At the optB88-vdW level, Ti-site Mg (Mg_Ti) in TiNbSi (P31m) (on 1 of 9 sublattice sites) (remark: doubtful: it includes the strain energy of another functional's geometry) shows a substitution energy E_sub of 1.1 eV.
At the optB88-vdW level, Na-site Sr (Sr_Na) in KNa2Cu3P2 (R-3m) (on 1 of 8 sublattice sites) (remark: doubtful: it includes the strain energy of another functional's geometry) shows a substitution energy E_sub of -0.5 eV.
According to r2SCAN+SOC, Sc-site Hf (Hf_Sc) in Mg7Sc (Fm-3m) (on 1 of 8 sublattice sites) (remark: doubtful: it includes the strain energy of another functional's geometry) has a substitution energy E_sub of 0.7 eV.
At the PET-OMat-S (machine-learned potential) level, Ti-site W (W_Ti) in Ti2Pt9In (P4/mmm) (on 1 of 4 sublattice sites) shows a substitution energy E_sub of 2.7 eV.
According to BEEF-vdW, Si substituting for As (site 2 of 6) in In6AlAs6Sb (Cm) (1 in 18) has a substitution energy E_sub of 1.4 eV.
According to optB88-vdW, W substituting for Ti (14-fold site) in Ti3NbMn4 (Pmmm) (1 in 12) (remark: doubtful: it includes the strain energy of another functional's geometry) has a substitution energy E_sub of 0.0 eV.
At the r2SCAN+SOC level, Zr substituting for La in La2IrIn8 (Cmmm) (1 in 6) (remark: doubtful: it includes the strain energy of another functional's geometry) shows a substitution energy E_sub of 1.4 eV.
According to r2SCAN+SOC, Mo-site In (In_Mo) in ordered W0.5Mo0.5O2 (C2/m) (on 1 of 6 sublattice sites) (remark: doubtful: it includes the strain energy of another functional's geometry) has a substitution energy E_sub of 2.0 eV.
According to DFT-r2SCAN, Cr-site Mo (Mo_Cr) in CrAl5 (C2/c) (on 1 of 6 sublattice sites) (remark: doubtful: it includes the strain energy of another functional's geometry) has a substitution energy E_sub of -1.1 eV.
At the DFT-PBEsol level, Pd-site Cd (Cd_Pd) in CaPd4Sn2 (I4/mcm) (on 1 of 16 sublattice sites) (remark: doubtful) shows a substitution energy E_sub of 0.9 eV.
At the PBEsol+D3(BJ) level, S-site Si (Si_S) (site 1 of 8) in AsS2 (P2_1) (on 1 of 16 sublattice sites) (remark: doubtful: it includes the strain energy of another functional's geometry) shows a substitution energy E_sub of 1.7 eV.
At the DFT-HSE06 level, S-site Te (Te_S) (site 2 of 2) in ordered Cd0.5Hg0.5S (Pmc2_1) (on 1 of 16 sublattice sites) (remark: doubtful: it includes the strain energy of another functional's geometry) shows a substitution energy E_sub of 0.3 eV.
At the r2SCAN+D3(BJ) level, S-site As (As_S) (site 3 of 4) in ordered SnS1.6Se0.4 (P-3m1) (on 1 of 24 sublattice sites) shows a substitution energy E_sub of 2.2 eV.
According to r2SCAN+D3(BJ)-ATM, In-site Ag (Ag_In) (6-fold site) in SrIn5 (F-43m) (on 1 of 20 sublattice sites) (remark: doubtful) has a substitution energy E_sub of 0.0 eV.
At the DFT (LDA) level, Mo-site As (As_Mo) (site 1 of 2) in MoN (P31c) (on 1 of 24 sublattice sites) (remark: doubtful: it includes the strain energy of another functional's geometry) shows a substitution energy E_sub of 4.7 eV.
According to PET-OMat-S+D3(BJ) (machine-learned potential), Mg-site Ca (Ca_Mg) (4-fold site) in Mg2SiO4 (Cmc2_1) (on 1 of 12 sublattice sites) has a substitution energy E_sub of -0.4 eV.
According to WC, In-site Cd (Cd_In) (next to 2 As and 2 Sb) in In3Al3As4Sb2 (P2) (on 1 of 6 sublattice sites) (remark: doubtful: it includes the strain energy of another functional's geometry) has a substitution energy E_sub of 0.6 eV.
At the SevenNet-l3i5 (machine-learned potential) level, Mg-site Bi (Bi_Mg) in zincblende MgTe (on 1 of 16 sublattice sites) shows a substitution energy E_sub of 2.2 eV.
At the DFT-r2SCAN level, Ti-site Ag (Ag_Ti) in TiMoMn4 (F-43m) (on 1 of 4 sublattice sites) shows a substitution energy E_sub of 1.9 eV.
At the BEEF-vdW level, Si-site P (P_Si) (site 2 of 4) in Sn2Si2Ge3 (Cm) (on 1 of 12 sublattice sites) (remark: doubtful: it includes the strain energy of another functional's geometry) shows a substitution energy E_sub of 0.1 eV.
At the DFT-HSE06 level, Si-site Mg (Mg_Si) (site 3 of 4) in ordered Si0.5Ge0.5 (R3) (on 1 of 24 sublattice sites) (remark: doubtful: it includes the strain energy of another functional's geometry) shows a substitution energy E_sub of 2.1 eV.
According to DFT-PBEsol, Co substituting for Ni (6-fold site) in PuNi5 (P6/mmm) (1 in 30) (remark: doubtful) has a substitution energy E_sub of 0.1 eV.
At the MACE-MPA-0 (machine-learned potential) level, Cr substituting for Mn (site 2 of 2) in MnSb2Te4 (P-1) (1 in 4) (remark: not the ground state) shows a substitution energy E_sub of 0.1 eV.
At the DFT-HSE06 level, Pd-site Li (Li_Pd) in TaPd (P4/nmm) (on 1 of 16 sublattice sites) shows a substitution energy E_sub of 1.6 eV.